Calculated properties

We ran r2SCAN+rVV10 on rhombohedral YOCl [R$\bar{3}$m, rhombohedral] (temperature: 600 K) and found that its median mean free path of heat-carrying phonons is 21 nm, its median phonon group velocity (heat-carrying modes) is 3.1 km s⁻¹ and its median heat-carrier lifetime is 6.4 ps.

We ran r2SCAN+rVV10 on monoclinic Pb$_{2}$CdO$_{2}$Br$_{2}$ [C2/m, monoclinic] (temperature: 300 K) and found that its median mean free path of heat-carrying phonons is 19 nm, its median phonon group velocity (heat-carrying modes) is 1.5 km s⁻¹ and its median heat-carrier lifetime is 12 ps.

When orthorhombic SrCaSn [Pnma, orthorhombic] (temperature: 300 K) is calculated with r²SCAN, the median mean free path of heat-carrying phonons is 25 nm, the median phonon group velocity (heat-carrying modes) is 1.9 km s⁻¹ and the median heat-carrier lifetime is 13 ps.

When orthorhombic CdBe$_{2}$Se$_{3}$ [Fdd2, orthorhombic] (temperature: 600 K) is calculated with r²SCAN, the median mean free path of heat-carrying phonons is 80 nm, the median phonon group velocity (heat-carrying modes) is 2.3 km s⁻¹ and the median heat-carrier lifetime is 29 ps.

We ran r2SCAN+U on monoclinic CaCrO(AsO$_{4}$) [C2/c, monoclinic] (temperature: 300 K) and found that its median mean free path of heat-carrying phonons is 16 nm, its median phonon group velocity (heat-carrying modes) is 3.6 km s⁻¹ and its median heat-carrier lifetime is 3.8 ps.

When tetragonal CaNiCoF$_{6}$ [P4$_{2}$nm, tetragonal] (temperature: 300 K) is calculated with r2SCAN+U, the median mean free path of heat-carrying phonons is 9.2 nm, the median phonon group velocity (heat-carrying modes) is 2.7 km s⁻¹ and the median heat-carrier lifetime is 2.8 ps.

When triclinic Tb$_{2}$CuGe$_{4}$O$_{12}$ [P$\bar{1}$, triclinic] (temperature: 600 K) is calculated with r²SCAN, the median mean free path of heat-carrying phonons is 13 nm, the median phonon group velocity (heat-carrying modes) is 2.6 km s⁻¹ and the median heat-carrier lifetime is 4.5 ps.

When hP12-WB$_{2}$ [P6$_{3}$/mmc, hexagonal] (temperature: 300 K) is calculated with r²SCAN, the median mean free path of heat-carrying phonons is 230 nm, the median phonon group velocity (heat-carrying modes) is 3.3 km s⁻¹ and the median heat-carrier lifetime is 70 ps.